Calculated properties

We ran MACE-MPA-0 (machine-learned potential) on monoclinic Co-Cu-Al compound CoCu4Al5 in C2/m and found that its softest optical mode frequency at q = 0 (negative if unstable) is 89.04 cm^-1.

When rhombohedral Ta-Ru-Zn compound Ta3Ru4Zn in R-3m is calculated with PBEsol, the softest optical mode frequency at q = 0 (negative if unstable) is 105.7 cm^-1.

When rhombohedral Ca4NiSe6 (calcium nickel selenide) in R-3c is calculated with PBEsol, the softest optical mode frequency at q = 0 (negative if unstable) is 21.66 cm^-1.

We ran MACE-MPA-0 (machine-learned potential) on monoclinic Ag2P2S7 in C2/m and found that its softest optical mode frequency at q = 0 (negative if unstable) is -177.4 cm^-1.

We ran PBEsol on monoclinic Ca-Zn-Sn compound Ca2ZnSn2 in C2/m and found that its softest optical mode frequency at q = 0 (negative if unstable) is 60.33 cm^-1.

When rhombohedral C4Cl3CoO4Ge in R3 is calculated with HSE06+D3(BJ), the softest optical mode frequency at q = 0 (negative if unstable) is 52.36 cm^-1.

We ran PBEsol on monoclinic ScGaInBN4 in Pm and found that its softest optical mode frequency at q = 0 (negative if unstable) is -466.9 cm^-1, its average high-frequency dielectric constant is 7.259 and its isotropically averaged refractive index n(λ → ∞) is 2.694.

We ran PET-OMat-S (machine-learned potential) on trigonal W-Ru-Co compound W2Ru7Co in P3m1 and found that its softest optical mode frequency at q = 0 (negative if unstable) is 42.61 cm^-1.

We ran r²SCAN on a sheet of InS and found that its softest optical mode frequency at q = 0 (negative if unstable) is 45.52 cm^-1.

We ran SevenNet-0 (machine-learned potential) on Sr2ZrNbO6 in I4/m and found that its softest optical mode frequency at q = 0 (negative if unstable) is -51.25 cm^-1.

We ran HSE06 on rhombohedral Pt3Se2 (platinum selenide) in R32 and found that its softest optical mode frequency at q = 0 (negative if unstable) is 98.81 cm^-1.

When monoclinic Ca-Pd-Ag compound Ca2Pd2Ag in C2/c is calculated with PBEsol, the softest optical mode frequency at q = 0 (negative if unstable) is 61.77 cm^-1.

We ran PET-MAD-S 1.6 (machine-learned potential) on ScTi5N6 in C2/m and found that its softest optical mode frequency at q = 0 (negative if unstable) is 190.8 cm^-1.

When trigonal Co-Au-In compound CoAu2In2 in P3m1 is calculated with r²SCAN, the softest optical mode frequency at q = 0 (negative if unstable) is 68.63 cm^-1.

When cubic Ti-Pd-Pt compound Ti6PdPt in Pm-3 is calculated with MACE-MPA-0 (machine-learned potential), the softest optical mode frequency at q = 0 (negative if unstable) is 100.4 cm^-1.

When Sc2Ni6B in Fm-3m is calculated with PET-OMat-S (machine-learned potential), the softest optical mode frequency at q = 0 (negative if unstable) is 110.2 cm^-1.

We ran PET-OMat-S (machine-learned potential) on orthorhombic Ba2ZnPBi in Cmc2_1 and found that its softest optical mode frequency at q = 0 (negative if unstable) is 35.63 cm^-1.

When monoclinic C20H8Cl4N2 in P2_1/c (at 4 GPa) is calculated with r2SCAN+D3(BJ), the softest optical mode frequency at q = 0 (negative if unstable) is 38.08 cm^-1.

We ran PET-OMAD-S (machine-learned potential) on rhombohedral In5SbAlN7 in R3m and found that its softest optical mode frequency at q = 0 (negative if unstable) is -68.91 cm^-1.

When tetragonal MgMnCu2N (magnesium manganese copper nitride) in P4/mmm is calculated with MACE-MPA-0 (machine-learned potential) (remark: not the ground state), the softest optical mode frequency at q = 0 (negative if unstable) is 60.63 cm^-1.

When orthorhombic HfZr2Pt4Ge2Si2 in Immm is calculated with PBEsol, the softest optical mode frequency at q = 0 (negative if unstable) is 42.09 cm^-1.

When cubic AlPb2TaO6 (aluminum lead tantalum oxide) in Fm-3m is calculated with PBEsol, the softest optical mode frequency at q = 0 (negative if unstable) is 30.70 cm^-1.

When tetragonal Al4SnSiS2 in I-4 is calculated with PET-OMat-S (machine-learned potential), the softest optical mode frequency at q = 0 (negative if unstable) is 86.51 cm^-1.

We ran MACE-MPA-0 (machine-learned potential) on V3NbMn4 in Pmmm and found that its softest optical mode frequency at q = 0 (negative if unstable) is 116.0 cm^-1.

We ran SevenNet-l3i5 (machine-learned potential) on tetragonal Nb-Cr compound Nb3Cr2 in I4/mmm and found that its softest optical mode frequency at q = 0 (negative if unstable) is 73.37 cm^-1.

When tetragonal AgCu2Cl4 (silver copper chloride) in P-42m is calculated with GFN1-xTB (tight binding), the softest optical mode frequency at q = 0 (negative if unstable) is 51.85 cm^-1.

We ran SevenNet-l3i5 (machine-learned potential) on cubic Ca-Co-Zn compound CaCoZn3 in Pm-3m and found that its softest optical mode frequency at q = 0 (negative if unstable) is -65.04 cm^-1.

When rhombohedral InGa6N3As4 in R3m is calculated with SevenNet-l3i5 (machine-learned potential), the softest optical mode frequency at q = 0 (negative if unstable) is 28.81 cm^-1.

When Hf2MoCo6Al3 in P4/mmm is calculated with MACE-MPA-0 (machine-learned potential) (remark: doubtful: it relaxed to a cell whose proportions differ from the given one's by over 8%), the softest optical mode frequency at q = 0 (negative if unstable) is 50.29 cm^-1.

When trigonal HfSn3S6Se2 in P3m1 is calculated with PET-OMAD-S+D3(BJ) (machine-learned potential), the softest optical mode frequency at q = 0 (negative if unstable) is 20.39 cm^-1.

We ran PET-OMAD-S (machine-learned potential) on La2TiN2S2 in I4/mmm and found that its softest optical mode frequency at q = 0 (negative if unstable) is -117.6 cm^-1.

When cubic Yb-Cu compound YbCu2 in Fd-3m is calculated with PET-OMat-S (machine-learned potential), the softest optical mode frequency at q = 0 (negative if unstable) is 95.31 cm^-1.